Within PBEsol ΔSCF on r²SCAN+rVV10 geometries, a C atom (bonded to H, N and C; one of 2 alike) of intact adsorbed pyridine on amorphous SiO2 surface with F at an areal density of 4.1 atoms/nm² (adsorbate coverage of 0.69 per nm²) (remark: not checked against measurements; one small patch, and a learned potential made the glass; the surface is metastable, as it has a lower form) is found to have a core-level C 1s binding-energy shift (relative to C bonded to H, N and C in gaseous pyridine) of 0.81 eV.
Within B2GP-PLYP-D3(BJ)//ωB97X-D3(BJ), dissociative electron capture by CuS to give Cu + S⁻ in the gas phase (remark: not checked against measurements) is found to have a thermochemical onset at 0 K of 0.81 eV.
Vac_O in tetragonal HfSiO4 in I4_1/amd (charge -3, spin 1/2, about Cs symmetry, nucleus: Hf with 8 O at 2.09 to 2.38 Å, 5.79 Å from the atom with the most spin) was studied in HSE06 (remark: hardly checked against measurements for such a metal; the state is in doubt; the orbital term is left out, and may be large; the isotropic part lacks core polarization), where its Hf-177 isotropic HFCC equals -5.49 MHz and its axial part (A∥ − A_iso)/2 of the ¹⁷⁷Hf hyperfine tensor equals -0.33 MHz.
Within r²SCAN, aluminum at the coincidence-lattice interface between the (111) face of Cu and the (110) face of Mo (Γ = 1/1.11 atoms/nm², 10:8 interface supercell, twisted by 5.3°, Mo lattice strained 0.3% and -1.7%) (remark: not checked against measurements; an idealized interface, with no sites tried inside the Mo; the conductor would break within itself first) is found to have a ΔE_seg^s, bulk Cu substitutional site → Cu fracture surface (negative if segregation is favored) of -0.18 eV.